{"compound": "tetragonal TiTaWAl (110)", "space_group": "P4mm", "system": "slab thickness = 6.9 Å", "method": "r2SCAN+SOC", "surface energy γ [J m⁻²]": 2.50}
{"compound": "orthorhombic YGeBi (001)", "space_group": "Cmcm", "system": "slab thickness = 10.4 Å", "method": "r2SCAN", "surface energy γ [J m⁻²]": 0.66}
{"compound": "monoclinic Fe2Co3Ni2 (100)", "space_group": "C2/m", "system": "slab thickness = 3.8 Å", "method": "EAM (force field)", "surface energy γ [J m⁻²]": 2.11}
{"compound": "hexagonal TaCo3 (0001)", "space_group": "P63/mmc", "system": "slab thickness = 8.2 Å", "method": "PBEsol", "surface energy γ [J m⁻²]": 2.91}
{"compound": "tetragonal Nb2Ni (100)", "space_group": "I4/mcm", "system": "slab thickness = 9.2 Å", "method": "SevenNet-0 (machine-learned potential)", "surface energy γ [J m⁻²]": 2.26}
{"compound": "rhombohedral BeZn3Se4 (11-20)", "space_group": "R3m", "system": "slab thickness = 3.9 Å", "method": "r2SCAN+rVV10", "surface energy γ [J m⁻²]": 0.44}
{"compound": "tetragonal MnCoSn4 (100)", "space_group": "I422", "system": "slab thickness = 9.6 Å", "method": "PBEsol", "surface energy γ [J m⁻²]": 1.03}
{"compound": "tetragonal CdSn4Se5 (001)", "space_group": "I4/mmm", "system": "slab thickness = 14.7 Å", "method": "PET-OMat-S (machine-learned potential)", "surface energy γ [J m⁻²]": 0.16}